First-principles data

## HgBe3Br8 [Cc, No. 9]
r²SCAN results
formation energy: -0.98 eV/atom

## Cd2ZnTe3 [P42/mmc, No. 131]
r²SCAN+rVV10 results
shear modulus: 7 GPa
Young's modulus: 20 GPa